First-principles data

| Crystal | System | Theory | Remark | Change in enthalpy on reaction, ΔH, at 298 K [eV] |
|---|---|---|---|---|
| the reaction Cu(hfac)2(g) + 21/8 O2(g) → Cu(s) + 5/2 CF4(g) + 7/4 CO2(g) + 23/4 CO(g) + 2 HF(g) | hfac: hexafluoroacetylacetonate | ωB97M(2) with measured sublimation enthalpies | the same calculation in ωB97M-V missed its lab check | -10.90 |
| reaction Ti(CH3CH(CH3)O)4(g) + 2 Al(N(CH3)2)3(g) → TiAl(s) + AlH(N(CH3)2)2(g) + 4 CH3CHCH2(g) + 4 HCN(g) + 4 CO(g) + 23/2 H2(g) | - | ωB97M(2) with measured sublimation enthalpies and rev-vdW-DF2's formation energy of the solid | the same calculation in ωB97M-V missed its lab check | 19.28 |